First-principles data

formula; case; method; remark; result
the gas-phase oxidative addition Ru(cymene) + H2S → RuH(cymene)(SH); cymene: p-cymene; PW6B95-D3(BJ)//ωB97X-D3(BJ) (ωB97X-V for some structures); "the same calculation in ωB97M-V missed its lab check on activation energies; spin-contaminated"; activation enthalpy at 298 K (from separated reactants, singlet path) -56.6 kJ/mol
gas-phase formation of SnH₂ and HCl from SnHCl and H₂ by protonolysis; -; ωB97M-V//ωB97X-D3(BJ); "this method missed its lab check on activation energies; the saddle lies below the separated products"; activation enthalpy at 298 K (from separated reactants, singlet path) 109.0 kJ/mol
gas-phase abstraction Rh(Me-amd)(CO)₂ + Cl → Rh(CH₃NC(CH₂)NCH₃)(CO)₂ + HCl; Me-amd: N,N'-dimethylacetamidinate; PBE0-D3(BJ)//ωB97X-D3(BJ); "the same calculation in ωB97M-V missed its lab check on activation energies; the saddle lies below the separated products"; activation enthalpy at 298 K (from separated reactants, doublet path) -47.0 kJ/mol
gas-phase oxidative addition Ir(EtCp)(CO) + SiH2Cl2 → Ir(SiH2Cl)(EtCp)Cl(CO); -; PW6B95-D3(BJ)//ωB97X-D3(BJ); "the same calculation in ωB97M-V missed its lab check on activation energies; a lower saddle may exist; strong spin-orbit coupling is left out"; activation enthalpy at 298 K (from separated reactants, triplet path) 3.9 kJ/mol
gas-phase formation of RuHF₄ and GeH₃F from RuF₅ and GeH₄ via ligand exchange; -; ωB97M-V//ωB97X-D3(BJ); not checked against measurements; activation enthalpy at 298 K (from separated reactants, quartet path) -43.5 kJ/mol
vapor-phase conversion of Ir(CH₂CHCH₂)(CO)₂ into Ir(CH₂CHCH₂)(C₂H₅)I(CO)₂ via CH₃CH₂I oxidative addition; -; PW6B95-D3(BJ)//ωB97X-D3(BJ); "the same calculation in ωB97M-V missed its lab check on activation energies; backside and radical paths weren't searched"; activation enthalpy at 298 K (from separated reactants, singlet path) 133.4 kJ/mol
gas-phase conversion of MoOF₄ to MoO(SiCl₃)F₃ via silylation by SiHCl₃ with release of HF; -; ωB97M-V//ωB97X-D3(BJ) (ωB97X-V for some structures); not checked against measurements; activation enthalpy at 298 K (from separated reactants, singlet path) 202.7 kJ/mol
gas-phase formation of SnHCl and GeH₃Cl from SnCl₂ and GeH₄ via ligand exchange; -; PW6B95-D3(BJ)//ωB97X-D3(BJ); not checked against measurements; activation enthalpy at 298 K (from separated reactants, singlet path) 86.7 kJ/mol
gas-phase protolysis SiH(N(CH3)2)3 + CH3SH → SiH(N(CH3)2)2(SCH3) + HN(CH3)2; -; PW6B95-D3(BJ)//ωB97X-D3(BJ); "the same calculation in ωB97M-V missed its lab check on activation energies; part of the path wasn't followed, so the barrier may be higher"; activation enthalpy at 298 K (from separated reactants, singlet path) 64.0 kJ/mol
gas-phase formation of BBr₂SCH₃ and HBr from BBr₃ and CH₃SH by protonolysis; -; r2SCAN-D4//ωB97X-D3(BJ); the same calculation in ωB97M-V missed its lab check on activation energies; activation enthalpy at 298 K (from separated reactants, singlet path) 23.2 kJ/mol
gas-phase formation of W(CH₃O)₃Br₂ and HBr from W(CH₃O)₂Br₃ and CH₃OH by protonolysis; -; PBE0-D3(BJ)//ωB97X-D3(BJ); "the same calculation in ωB97M-V missed its lab check on activation energies; the saddle lies below the separated products; strong spin-orbit coupling is left out"; activation enthalpy at 298 K (from separated reactants, doublet path) -3.0 kJ/mol
gas-phase formation of MoCl₃F₂ and HCl from MoCl₄F and HF by protonolysis; -; r2SCAN-D4//ωB97X-D3(BJ); the same calculation in ωB97M-V missed its lab check on activation energies; activation enthalpy at 298 K (from separated reactants, doublet path) -5.1 kJ/mol
gas-phase formation of TaH₄(CH₃O) and SiH₃OCH₃ from TaH₃(CH₃O)₂ and SiH₄ via ligand exchange; -; CCSD(T)//ωB97X-D3(BJ); "not checked against measurements; the saddle lies below the separated products; its basis overbinds saddles with such heavy atoms, so the barrier is probably too low"; activation enthalpy at 298 K (from separated reactants, singlet path) 49.2 kJ/mol
the gas-phase protolysis Si(CH3)3(N(CH3)2) + PH3 → CH3N(CH3)Si(CH3)2PH2 + CH4; -; PBE0-D3(BJ)//ωB97X-D3(BJ); the same calculation in ωB97M-V missed its lab check on activation energies; activation enthalpy at 298 K (from separated reactants, singlet path) 239.6 kJ/mol
vapor-phase conversion of Mo(CH₂CHCHCH₂)₂ into MoH(CH₂CHCHCH₂)₂I via HI oxidative addition; -; PBE0-D3(BJ)//ωB97X-D3(BJ); the same calculation in ωB97M-V missed its lab check on activation energies; activation enthalpy at 298 K (from separated reactants, triplet path) -10.2 kJ/mol
the gas-phase oxidative addition Ru(cod)(CO)2 + SiH2Cl2 → Ru(SiH2Cl)(cod)Cl(CO)2; cod: 1,5-cyclooctadiene; r2SCAN-D4//ωB97X-D3(BJ); the same calculation in ωB97M-V missed its lab check on activation energies; activation enthalpy at 298 K (from separated reactants, singlet path) 1.4 kJ/mol
abstraction reaction Ti(CH₃)Cl₃ + H → Ti(CH₂)Cl₃ + H₂ in the gas phase; -; PW6B95-D3(BJ)//ωB97X-D3(BJ); the same calculation in ωB97M-V missed its lab check on activation energies; activation enthalpy at 298 K (from separated reactants, doublet path) 19.9 kJ/mol
vapor-phase conversion of MoI₄ into MoH(CH₃O)I₄ via CH₃OH oxidative addition; -; PBE0-D3(BJ)//ωB97X-D3(BJ); "the same calculation in ωB97M-V missed its lab check on activation energies; spin-contaminated"; activation enthalpy at 298 K (from separated reactants, singlet path) 174.8 kJ/mol
the gas-phase protolysis Pt(CH3)2(cod) + (CH3)3CNH2 → Pt((CH3)3CNH)(CH3)(cod) + CH4; cod: 1,5-cyclooctadiene; r2SCAN-D4//ωB97X-D3(BJ); the same calculation in ωB97M-V missed its lab check on activation energies; activation enthalpy at 298 K (from separated reactants, singlet path) 145.9 kJ/mol
gas-phase formation of Si(OH)₄ and HCl from SiCl(OH)₃ and H₂O by protonolysis; -; r2SCAN-D4//ωB97X-D3(BJ); "the same calculation in ωB97M-V missed its lab check on activation energies; part of the path wasn't followed, so the barrier may be higher"; activation enthalpy at 298 K (from separated reactants, singlet path) 43.4 kJ/mol
the gas-phase protolysis RhCl3 + HBr → RhBrCl2 + HCl; -; ωB97M-V//ωB97X-D3(BJ); "this method missed its lab check on activation energies; the saddle lies below the separated products; a ground state's spin is unsure"; activation enthalpy at 298 K (from separated reactants, singlet path) -24.9 kJ/mol
the gas-phase protolysis VOCl3 + (CH3)3CNH2 → VO((CH3)3CNH)Cl2 + HCl; -; r2SCAN-D4//ωB97X-D3(BJ); the same calculation in ωB97M-V missed its lab check on activation energies; activation enthalpy at 298 K (from separated reactants, singlet path) 30.8 kJ/mol
the gas-phase protolysis Ir(OH)3F3 + H2O → Ir(OH)4F2 + HF; -; PBE0-D3(BJ)//ωB97X-D3(BJ); "the same calculation in ωB97M-V missed its lab check on activation energies; strong spin-orbit coupling is left out"; activation enthalpy at 298 K (from separated reactants, quartet path) 145.6 kJ/mol
the gas-phase insertion Si(CH3)4 + GeH2 → CH3GeH2Si(CH3)2CH3; -; ωB97M-V//ωB97X-D3(BJ); this method missed its lab check on activation energies; activation enthalpy at 298 K (from separated reactants, singlet path) 71.4 kJ/mol